With PBEsol+D3, we obtain for BaCa2Mg [P4/mmm] (remark: doubtful: it includes the strain energy of another functional's geometry) an energy of formation of 0.01 eV/atom.

With HSE06, we obtain for In substituting for Ir in Ti3IrO [I4/mcm] (1 in 8) a substitution energy of 2.46 eV.

Calculations on the vacancy-ordered double perovskite Rb2PdBr6(110) surface [Fm-3m] (3.6 Å film) with r2SCAN+D3(BJ)-ATM yield an electron affinity of 5.30 eV.

With PBEsol, we obtain for the (100) surface of IrPdGe [P4/nmm] (5.8 Å film) a surface energy of 1.67 J/m2.